Calculated properties

With DFT-r2SCAN, we obtain for Co_Ru at the (0001) I2 stacking fault in elemental ruthenium (space group P63/mmc) (remark: this method missed its lab check) a change in the fault energy per 1% of sites (estimated for a dilute random solution) of -8.1 mJ/m².
Calculations on Ag on Cu's site at the extrinsic stacking fault on (111) in Cu (space group Fm-3m) with DFT-r2SCAN (remark: this method missed its lab check) yield a change in the fault energy per 1% of sites (estimated for a dilute random solution) of -0.6 mJ/m².